Computed values

| Crystal | Case | Functional | Remark | Result |
|---|---|---|---|---|
| Ag_Si in TiSi(210) (Si/Ti-terminated, site depth 3.4 Å) | lattice constants b < c < a | RPBE on rescaled rev-vdW-DF2 geometries | the same calculation in rev-vdW-DF2 missed its lab check on pure metals | formation energy of substitutional Ag on the Si site (referenced to the elemental solids) 2.57 eV; segregation energy E_seg with respect to the same type of site at a depth of 5.0 Å (negative if this site is favoured) 0.11 eV |
| P_Ru in Ru(10-11) (site depth 4.4 Å) | - | r2SCAN+rVV10 on rescaled rev-vdW-DF2 geometries | the same calculation in rev-vdW-DF2 missed its lab check on pure metals | P-on-Ru defect formation energy E_f (chemical potentials: gas-phase PH3 − 3/2 H2 for P, elemental solid for Ru) 0.35 eV |
| Rh(211) (stepped surface) with Sc on one top-plane Rh site | - | RPBE on rescaled rev-vdW-DF2 geometries | the same calculation in rev-vdW-DF2 missed its lab check on pure metals | formation energy of substitutional Sc on the Rh site (referenced to the elemental solids) -2.51 eV; segregation energy E_seg with respect to the same type of site at a depth of 4.5 Å (negative if this site is favoured) -0.73 eV |
| substitutional gold on an tungsten site in a-WSi2 | site average | RPBE on r2SCAN geometries | not checked against measurements; a learned potential made the glass | substitution energy with bulk Au and bulk W as reference states 1.30 eV |
| substitutional magnesium on an titanium site in a-Ti35Al15N50 | site average | PBEsol on r2SCAN geometries | not checked against measurements; a learned potential made the glass | substitution energy with bulk Mg and bulk Ti as reference states 1.32 eV |
| single Ru-for-Mo substitution 0.1 Å deep in the Mo/Si-terminated (110) slab of tetragonal MoSi2 | - | RPBE on rescaled rev-vdW-DF2 geometries | the same calculation in rev-vdW-DF2 missed its lab check on pure metals | formation energy of substitutional Ru on the Mo site (referenced to the elemental solids) -1.07 eV; segregation energy E_seg with respect to the same type of site at a depth of 4.6 Å (negative if this site is favoured) -1.43 eV |
| one hydrogen atom incorporated on the nickel sublattice of NiAl at 1.4 Å below the aluminum-terminated (100) face | H at the side of the vacancy, vacancy formation included | RPBE on rescaled rev-vdW-DF2 geometries | the same calculation in rev-vdW-DF2 missed its lab check on pure metals; the clean slab may be magnetic; metastable, as the impurity lies lower away from the site | substitution energy of H for Ni, H from gaseous ½ H2, Ni returned to ferromagnetic solid Ni 1.42 eV |
| Pd in place of one Ni atom 4.0 Å below the ferromagnetic Ni(111) surface | - | r2SCAN+rVV10 on rescaled rev-vdW-DF2 geometries | the same calculation in rev-vdW-DF2 missed its lab check on pure metals | substitution energy of Pd for Ni relative to solid Pd and ferromagnetic bulk Ni 0.27 eV |